We ran r²SCAN ΔSCF on r²SCAN+rVV10 geometries on a surface Hf atom (bonded to 6 O; 1.3 Å below the surface's top heavy atom; one of 2 alike) of bare, unpassivated amorphous HfO2 (remark: its lab check passed, but had no case like this; one small patch, and a learned potential made the glass; its calibration, in a metal, may not carry over; less sure for a transition metal in a compound) and found that its Hf 4f7/2 core-electron binding energy (CEBE) relative to vacuum after calibration to a single measured line is 21.36 eV.
When vacancy-mediated Co diffusion in NiAl in No. 221 (substitutional on the Ni site, paired with V_Ni) is calculated with PBEsol on r²SCAN geometries (remark: not checked against measurements), the binding energy of the solute–vacancy pair (positive values mean binding) is 0.01 eV.